Calculated properties

Crystal  Symmetry  Case  Method  Remark  Result
complex of one nitrogen vacancy and 2 hydrogen atoms near the interface of SiO2 on the polar surfaces of GaN  -  Ga-face GaN(0001)/SiO2, interface no. 1, 1.3 Å on the GaN side  hybrid DFT (HSE06)  one site in one model; the defect moves or rebonds away from this site; its depth differs with its charge  total spin moment in charge state +1 0.00 Bohr magnetons
amorphous In-Zn-O with In:Zn = 1:1  -  O atom (bonded to 1 In and 2 Zn at 1.87 to 2.11 Å), quenched structure 5, no defects  r²SCAN with semicore states  such values missed their lab check; a learned potential made the glass  ¹⁷O NMR quadrupolar coupling parameter C_Q 5.14 MHz
chlorinated monoclinic HfO2(-111), with 9.2 Cl per nm²  -  reaction Hf(OH)2* + 2 Cl* → Hf vacancy + HfCl2(OH)2(g) at a top Hf atom (originally bonded to 4 O and 3 Cl), 1.31 nm² cell  ωB97M-V//r²SCAN+rVV10  not checked against measurements; a state may be metastable; includes the strain of a crowded layer; may include a rearrangement of the surface  desorption energy (E_des) of the etch product 3.52 eV
α-Al2O3  No. 167  Ga–Hf defect pair (Ga(Al)–Hf(Al)), charge 0, spin 1/2, about C3 symmetry, nucleus: Al with 6 O at 1.80 to 2.00 Å, 2.91 Å from the atom with the most spin, mean of 3 alike  PBEsol on HSE06 geometries  this charge is never the stable one  ²⁷Al nuclear quadrupole coupling constant (NQCC) -4.05 MHz; net unpaired spin inside the atomic Voronoi polyhedron 0.000 electrons
amorphous HfO2 on monolayer MoS2  -  added Cl atom (bonded to 3 Mo at 2.50 to 2.81 Å; 1.2 Å into the monolayer MoS2 from the interface) at Cl on S's site with added H (charge 0; spin moment 2 μB; 0.5 Å into the monolayer MoS2 from the interface) in a stack  HSE06 on HSE06+D3(BJ) geometries  one small model of the interface  ground-state intrinsic atomic orbital (IAO) charge on the chlorine atom -0.33 e
gaseous InHMe  -  name: hydrido(methyl)indium  G0W0@ωB97X-D3(BJ)//ωB97X-D3(BJ)  not checked against measurements  binding energy of occupied level 7, counted from the highest, with levels of like energy grouped 13.9 eV; binding energy of occupied level 8, counted from the highest, with levels of like energy grouped 21.7 eV; binding energy of occupied level 9, counted from the highest, with levels of like energy grouped 24.3 eV; binding energy of occupied level 10, counted from the highest, with levels of like energy grouped 24.5 eV
Nb  No. 229  fully relaxed (110)[001] shear deformation  DFT (r2SCAN)  the structure may change to another form before the highest stress  strain energy at 21% shear strain 56.3 meV atom⁻¹; strain energy at 24.5% shear strain 89.4 meV atom⁻¹; strain energy at 28% shear strain 133.4 meV atom⁻¹; strain energy at 31.5% shear strain 188.2 meV atom⁻¹
gaseous CoF2  -  10 Pa in 100 Pa N2  unimolecular rate theory on CCSD(T)//PBE0-D3(BJ)  the same calculation in ωB97M-V missed its lab check on main-group rates; the program warned about an electronic state; a large T1 diagnostic  upper bound on the total one-step unimolecular decomposition rate constant, as log10(k/s⁻¹), at 100 °C -65.4; upper bound on the total one-step unimolecular decomposition rate constant, as log10(k/s⁻¹), at 200 °C -49.2; upper bound on the total one-step unimolecular decomposition rate constant, as log10(k/s⁻¹), at 300 °C -38.8; upper bound on the total one-step unimolecular decomposition rate constant, as log10(k/s⁻¹), at 400 °C -31.4
amorphous SiO2 slab bearing 4.1 OH per square nanometer of surface  -  band of the C-C stretch of CH2 bonded to C and Si (mixed with the C-C stretch of CH3 bonded to C; rock of CH3 bonded to C; one mode per cell) at the reacting site after the step O-H* + O-Si(nPr)Cl2* → (O)2Si(nPr)Cl* + HCl (earlier: Si(nPr)Cl3 binds at O-H and loses Cl as HCl), slab model with a cell area of 1.5 nm²  DFT (PBEsol)  not checked against measurements; one small patch, and a learned potential made the glass; the product may have lower forms  IR band intensity per simulation cell (electric field along the surface normal) 0.4 km/mol
B4 ZnO  -  Ag–H defect pair (Ag(Zn)–H(i)), charge +1, spin 1/2, about Cs symmetry, nucleus: Zn with 4 O at 1.94 to 2.01 Å, 3.03 Å from the atom with the most spin, mean of 2 alike  hybrid DFT (HSE06)  sensitive to the k-mesh; the sign means little, as η is near 1  ⁶⁷Zn quadrupolar coupling constant CQ 9.72 MHz; quadrupolar asymmetry parameter ηQ 0.98
elementary reaction cyclo[CH2CH2CH2CH2CH2CH]_ads → cyclo[CH2CH2CH2CH2CHCH]_ads + H_ads over Mo/Si-terminated tetragonal-phase MoSi2(110)  -  -  r²SCAN+rVV10//rev-vdW-DF2  not checked against measurements  reaction energy at infinite separation of the adsorbed species -0.24 eV
bixbyite In2O3  Ia-3  B on In's site, C2-symmetric In site, charge +2, B relaxed off the site, no free-carrier scattering, 1e20 defects/cm³  PBEsol (partly with r²SCAN force constants) + T-matrix and Boltzmann transport  the same calculation in r2SCAN missed its lab check on dopants that give free carriers; the defect's scattering is probably a little low  mean defect-induced phonon scattering rate at 0.5 THz 0.16 ns⁻¹; mean defect-induced phonon scattering rate at 1 THz 2.8 ns⁻¹; mean defect-induced phonon scattering rate at 1.5 THz 17 ns⁻¹; mean defect-induced phonon scattering rate at 2 THz 65 ns⁻¹; mean defect-induced phonon scattering rate at 3 THz 120 ns⁻¹; mean defect-induced phonon scattering rate at 4 THz 120 ns⁻¹
Si  No. 227  periodically ordered alloy containing 1 N_Si per 16 Si lattice sites, R3m Si15N cell, zero net charge, [111] tensile loading, transverse and shear stresses relaxed  DFT (r2SCAN)  run without spin, though a magnetic state lies lower at the highest stress; the cell distorts with no load, and only one orientation of that was followed  strain energy at 15% tensile strain 172.7 meV atom⁻¹; strain energy at 17.5% tensile strain 223.3 meV atom⁻¹; strain energy at 20% tensile strain 273.5 meV atom⁻¹
In_P point defect near the Al2O3/In-terminated InP(001) heterointerface  -  7.8 Å into the InP from interface 2, the lower cation-terminated (001) face of InP against Al2O3, at a site bonded to 4 In  DFT (r2SCAN)  one site in one model; the same calculation in HSE06 missed its lab check  trap energy ET − EV for the +2/+1 transition, with respect to the InP valence band 0.17 eV; trap energy ET − EV for the +1/0 transition, with respect to the InP valence band 0.36 eV; trap energy ET − EV for the 0/-1 transition, with respect to the InP valence band 0.70 eV
an intermediate of the gas-phase ligand exchange Ti(CH3)Cl3 + AlI3 → Ti(CH3)Cl2I + AlClI2  -  singlet, with both the old and the new bonds  ωB97X-D3(BJ)  -  interatomic distance R(Ti-Cl) for the bond cleaved during the reaction 2.52 Å; Ti–Cl Mayer BO (bond cleaved in the reaction) 0.54; interatomic distance R(Al-I) for the bond cleaved during the reaction 2.58 Å; Al–I Mayer BO (bond cleaved in the reaction) 0.72; r(Ti–I) for the bond made in the reaction 2.75 Å; Mayer bond order of the Ti–I bond formed in the reaction 0.72
the gas-phase ligand exchange Nb((CH3)3CN)(N(CH3)2)3 + AlH(CH3)2 → NbH((CH3)3CN)(N(CH3)2)2 + Al(N(CH3)2)(CH3)2  -  -  collision theory for hard spheres 5 Å across  not checked against measurements; no saddle was found, and the real rate may be far lower; the pair may be trapped as a complex  log10 k∞ at 100 °C (upper limit, k∞ in cm³ molecule⁻¹ s⁻¹) -9.5; log10 k∞ at 200 °C (upper limit, k∞ in cm³ molecule⁻¹ s⁻¹) -9.5; log10 k∞ at 300 °C (upper limit, k∞ in cm³ molecule⁻¹ s⁻¹) -9.4; log10 k∞ at 400 °C (upper limit, k∞ in cm³ molecule⁻¹ s⁻¹) -9.4
gaseous LuMe2  -  name: dimethyllutetium  binary-encounter-Bethe (BEB) theory on G0W0 levels//ωB97X-D3(BJ)  not checked against measurements  σ_ion (total, electron impact, 50 eV) 12.1 Å²; σ_ion (total, electron impact, 70 eV) 12.5 Å²; σ_ion (total, electron impact, 100 eV) 12.1 Å²; σ_ion (total, electron impact, 200 eV) 9.73 Å²; σ_ion (total, electron impact, 500 eV) 6.13 Å²; σ_ion (total, electron impact, 1000 eV) 3.99 Å²
isolated Ni adatom at the B-type step (triangular microfacet) on Al(111)  -  -  r²SCAN+rVV10  this method missed its lab check on metal adatoms; one such structure, met by chance  E_ads (free-atom reference) after it has entered or rearranged the surface -5.279 eV
bilayer of GaSe-type GaInSe2 (Se-In-Ga-Se from the bottom) on ZrSe2 with its upper layer shifted 1/6 of the cell's long diagonal from AbC CaaC stacking  -  labels start at the bottom plane, anions in upper case, common lattice imposed by strain, AbC AbbA falls at 1/3  r²SCAN+rVV10  not checked against measurements  energy relative to AbC AbbA stacking 47.82 meV per unit cell; interlayer spacing d (between the facing atomic planes) 3.489 Å; potential step (top vacuum minus bottom vacuum) 357.7 mV
ZnF2(110)  -  reaction Zn* + 2 F* + Hdmae(g) → Zn vacancy + ZnF(dmae)(g) + HF(g) (dmae = 2-dimethylaminoethoxide) at a top Zn atom (originally bonded to 5 F), in-plane supercell area: 1.65 nm2  HSE06-D3(BJ)//r²SCAN+rVV10  r2SCAN+rVV10 missed its lab check on which materials etch  ΔE_rxn per atom removed (overall reaction) 3.29 eV
reaction Rh(EtCp)(cod)* + O* → Rh(EtCp)* + cyclo[CH(O)CH2CH2CHCHCH2CH2CH]* on Rh(111) precovered with 7.6 O per nm²  -  1.57 nm² cell, cod: 1,5-cyclooctadiene  harmonic transition-state theory on RPBE//rev-vdW-DF2  includes a transfer of charge that depends on the cell, and is probably overstated; the layer has a lower arrangement that the search missed; the barrier may be too high, as the path starts above the reactants' lowest state; the layer rearranges into a higher form than its reference, and a lower one may exist; the search may have missed a lower arrangement of the layer; only an estimate, as no saddle converged; may be too fast, as any rise to the separated fragments isn't counted  base-10 logarithm of the per-site forward rate constant in s⁻¹ at 200 °C and unit coverages -17.9; base-10 logarithm of the per-site forward rate constant in s⁻¹ at 300 °C and unit coverages -12.6; base-10 logarithm of the per-site forward rate constant in s⁻¹ at 400 °C and unit coverages -8.8
reaction Cu(P(CH3)3)(Cp)* → Cu(P(CH3)3)* + (Cp)* on Al-terminated θ-CuAl2(001) precovered with 6.0 C2H5 per nm²  -  periodic surface cell of 1.83 square nanometres  harmonic transition-state theory on rev-vdW-DF2  this method missed its lab check on clean surfaces' barriers; the saddle has no imaginary mode on a rigid slab; the surface itself rearranges; the layer rearranges into a higher form than its reference, and a lower one may exist; the search may have missed a lower arrangement of the layer; getting through the layer probably has a higher barrier; may be too fast, as any rise to the separated fragments isn't counted  log10 of the probability of reaction per impinging gas molecule at 300 °C, provided the layer does not block it -21.7
amorphous Ga-Zn oxide (Ga:Zn = 2:1)  -  H atom (neighbours Ga at 1.63 Å (which has 4 O), Zn at 1.74 Å (3 O); nearest O at 2.62 and 2.67 Å) at an O vacancy holding one H (charge 0; as H on metal; the missing O was bonded to 2 Ga and 1 Zn; nearest metals Ga at 1.6 Å, Zn at 1.8 Å, Ga at 3.0 Å, Zn at 3.3 Å and Ga at 3.4 Å)  DFT (r2SCAN)  not checked against measurements; a learned potential made the glass; this form is never the stable one in HSE06  isotropic ¹H HFCC 1.6 MHz; ¹H hyperfine coupling tensor principal component (smallest in magnitude) 0.2 MHz; principal value of A(¹H) with the second-largest magnitude 0.8 MHz; ¹H hyperfine coupling tensor principal component (largest in magnitude) 3.9 MHz
ZrC  No. 225  vacancy-mediated Ge diffusion, on the C sublattice, in a pair with one C vacancy  DFT (r2SCAN)  not checked against measurements  solute–vacancy binding energy (positive = attractive) 0.13 eV